Simulation summary

With r2SCAN meta-GGA, we obtain for the (11-20) surface of SrMgZn2Si2 (P-3m1, no. 164) (8.4 Å film) a surface energy of 0.7 J m⁻². With DFT (PBEsol), we obtain for the (1 0 0) surface of Tl3ClBr2 (Immm, no. 71) (11.5 Å film) a VBM depth below vacuum of 5.2 eV. With DFT-LDA, we obtain for SrWO4 (P2/c, no. 13) an average volume per atom of 13 Å³/atom. Calculations on ordered Cd0.25Hg0.25Zn0.5Se0.125S0.875 (Pm, no. 6) with DFT (PBEsol) yield an average distance between S and its 4 nearest neighbours of 2.440 angstrom and an average distance between Se and its 4 nearest neighbours of 2.499 angstrom. Calculations on ordered CdSe0.25Te0.25S0.5 (Amm2, no. 38) with DFT (PBEsol) (remark: doubtful: the gap is so narrow that the bands may be inverted) yield a hole eff. mass (directional harmonic avg.) of 0.158 m₀. With DFT (PBEsol), we obtain for Nb4CoRh3 (Fmm2, no. 42) (remark: doubtful: the cell and its end members may not have kept one structure) a ΔH_mix relative to NbRh (Pmma) and NbCo (Pmma) of 24.79 meV atom⁻¹. With TM, we obtain for a neutral aluminum monovacancy (V_Al) (9-fold site) in Ti6Rh7Al16 (Fm-3m, no. 225) (29-atom cell) a DOS within ~0.4 eV of EF of 0.663 states/eV per atom. With DFT (PBEsol), we obtain for CaLaYAg (P4mm) a stiffness matrix element C33 of 35.47 GPa, a stiffness matrix element C44 of 24.88 GPa, a Poisson's ratio νH in the Hill approximation of 0.300, a longitudinal sound velocity vl (polycrystalline) of 3.225 km s⁻¹, a transverse wave speed cT in a polycrystalline solid of 1.723 km s⁻¹ and a ΘD (elastic) of 185.7 K.